{"compound": "Lu4AlN3", "space_group": "P63/mmc", "system": "(10-12) surface", "method": "r2SCAN", "surface energy per unit area [J m⁻²]": 1.64}
{"compound": "Lu7Bi8RhO32(001) slab", "space_group": "C2, no. 5", "method": "r2SCAN", "surface energy per unit area [J m⁻²]": 1.02}
{"compound": "BaPdIn2Si", "space_group": "I4mm, no. 107", "method": "r2SCAN", "average volume per atom [Å³/atom]": 24.4}
{"compound": "Nb2PdSe6", "space_group": "C2/m, no. 12", "method": "PBEsol", "shear modulus [GPa]": 19, "Young's modulus E [GPa]": 49}
{"compound": "SrPrEuNbO6", "space_group": "P-1, no. 2", "method": "r2SCAN+rVV10", "mass per unit volume [g cm⁻³]": 6.45, "energy relative to competing phases [meV/atom]": 26}
{"compound": "AgBi24Sb7Se48", "space_group": "Cm, no. 8", "method": "HSE06", "calculated bandgap [eV]": 0.00}
{"compound": "Sr3PtZn2", "space_group": "Pnma", "method": "r2SCAN", "formation enthalpy [eV/atom]": -0.47}
{"compound": "Ba2CuSi", "space_group": "R3m, no. 160", "method": "r2SCAN", "bulk elastic modulus [GPa]": 13}
{"compound": "AgSnTe2", "space_group": "R-3m", "system": "(10-14) surface", "method": "r2SCAN+rVV10", "surface energy per unit area [J m⁻²]": 0.45}
{"compound": "ZrGeSb(001) slab", "space_group": "P4/nmm, no. 129", "method": "RPBE", "hydrogen adsorption energy calculated with the RPBE functional [eV]": 0.09, "chlorine adsorption energy calculated with the RPBE functional [eV]": -0.43, "hydrogen adsorption energy minus chlorine adsorption energy calculated with the RPBE functional [eV]": 0.52}
{"compound": "Cd2ZnTe2Se", "space_group": "Cmc21, no. 36", "method": "r2SCAN+rVV10", "ΔE for the lowest-energy site swap of two unlike atoms [eV]": 0.11}
{"compound": "MnZn2", "space_group": "I41/amd, no. 141", "method": "r2SCAN", "average formation energy E_f for a vacancy set [eV]": 0.89}
{"compound": "BeZnGe2As4", "space_group": "I-42m, no. 121", "method": "r2SCAN", "formation enthalpy [eV/atom]": -0.22}
{"compound": "WO2F2", "space_group": "Pmc21, no. 26", "method": "r2SCAN+rVV10", "formation enthalpy [eV/atom]": -2.58}
{"compound": "Ba3Ti2O7", "space_group": "I4/mmm, no. 139", "method": "HSE06 with spin-orbit coupling where it matters, at 300 K", "electron density-of-states effective mass (HSE06) [m0]": 1.47}
{"compound": "CaCrSi2O6", "space_group": "C2/c", "method": "r2SCAN", "mass per unit volume [g cm⁻³]": 3.53, "energy relative to competing phases [meV/atom]": 91, "E_coh [eV/atom]": 6.07}
{"compound": "SrLu2Se4", "space_group": "Pnma", "method": "r2SCAN", "net spin moment [μB/atom]": 0.00}
{"compound": "Y4Co3Ga16", "space_group": "P4/mmm, no. 123", "method": "r2SCAN", "average volume per atom [Å³/atom]": 17.1}
{"compound": "Cs2NaVO4(10-1) slab", "space_group": "P21/m, no. 11", "method": "HSE06, as a correction to r2SCAN", "IP_HSE06 [eV]": 5.03, "HSE06 electron affinity [eV]": -0.54}
{"compound": "Ho2GaSi", "space_group": "P21/m", "method": "r2SCAN", "remark": "4f moments left out; the magnetic order is undecided", "maximum on-site magnetic moment [μB]": 0.06, "spontaneous magnetization [T]": 0.04, "absolute value of the spin polarization at EF [%]": 9}
{"compound": "NbW4", "space_group": "R-3m", "system": "(12-35) surface", "method": "r2SCAN", "surface energy per unit area [J m⁻²]": 3.56}
{"compound": "Zr3As2", "space_group": "Pnma, no. 62", "method": "r2SCAN", "shear modulus [GPa]": 67, "Young's modulus E [GPa]": 173}
{"compound": "PrMnO4", "space_group": "I41/amd, no. 141", "method": "HSE06", "remark": "4f levels left out", "calculated minimum vertical gap between the valence and conduction bands [eV]": 3.36}
{"compound": "Fe3GaAl(10-11) slab", "space_group": "R-3m, no. 166", "method": "r2SCAN", "surface energy per unit area [J m⁻²]": 1.80}
{"compound": "Ga2VO4", "space_group": "Imma, no. 74", "method": "HSE06", "net spin moment [μB/atom]": 0.00}
{"compound": "Be2Si2As3P", "space_group": "C2, no. 5", "method": "r2SCAN", "mass per unit volume [g cm⁻³]": 3.73, "energy relative to competing phases [meV/atom]": 4}
{"compound": "Ir3Si2", "space_group": "P-3m1, no. 164", "system": "isolated Ga impurity", "method": "PBEsol", "enthalpy of solution of Ga [eV]": -0.41, "Ga dissolution enthalpy under solute-saturated conditions [eV]": 0.38, "change in supercell volume due to one Ga atom [Å^3]": 2.4}
{"compound": "V5CAs3(11-22) slab", "space_group": "P63/mcm, no. 193", "method": "r2SCAN", "surface energy per unit area [J m⁻²]": 1.15}
{"compound": "BaAg2SnS4", "space_group": "I222, no. 23", "method": "r2SCAN, without spin-orbit coupling, over all directions", "electron effective mass [m0]": 0.31}
{"compound": "Ga4As3P", "space_group": "P-43m, no. 215", "method": "r2SCAN", "formation enthalpy [eV/atom]": -0.46}
{"compound": "Y3IrO6", "space_group": "R-3, no. 148", "method": "G0W0 from r2SCAN, before the exciton", "calculated G0W0 band gap without excitonic effects [eV]": 4.18}
{"compound": "LaVGe3", "space_group": "P63/mmc, no. 194", "system": "compare: elements", "method": "RPBE", "GGA-RPBE atomic volume [Å³/atom]": 20.11, "energy of formation E_f at the RPBE level [eV/atom]": -0.537, "RPBE max. site moment [μB]": 0.76}